| compound | space group | functional | enthalpy of formation [eV atom⁻¹] | lab value |
|---|---|---|---|---|
| Mg4Co7Ge | Amm2 | r2SCAN meta-GGA | -0.04 | - |
| B7AsO12 | P2_13 | r2SCAN meta-GGA | -2.35 | - |
| CsScZr3N5 | R3m | r²SCAN+rVV10 | -1.75 | - |
| Ta2ReCoAl2 | C2/m | r2SCAN meta-GGA | -0.35 | - |
| CaNiAl2 | Cmcm | r2SCAN meta-GGA | -0.50 | - |
| Mn3N | Cmmm | r2SCAN meta-GGA | -0.37 | Mn3N (phase not stated): formation enthalpy = -31.2 kcal/mol (298 K) |
| Si31C33 | P-43m | r2SCAN meta-GGA | -0.24 | - |
| CuBe7Zn4 | R3m | r2SCAN meta-GGA | 0.02 | - |
| CsNbO3 | P4mm | HSE06 hybrid DFT | -2.52 | - |
| Sc3Co4Sn | R-3m | DFT (PBEsol) | -0.38 | - |
| Sr7V4O17 | R-3m | r²SCAN+rVV10 | -3.09 | - |
| Re3OsAl4Si4 | P4mm | r2SCAN meta-GGA | -0.47 | - |
| V6Si7As5 | Cmm2 | r2SCAN meta-GGA | -0.44 | - |
| NbZnAlGe | I-4m2 | DFT (PBEsol) | -0.28 | - |
| NaSr3Ge2Ta2O12 | Pn-3m | r2SCAN meta-GGA | -2.70 | - |
| ordered ZrGe0.125Si0.875 | P2_1/m | r2SCAN meta-GGA | -0.97 | - |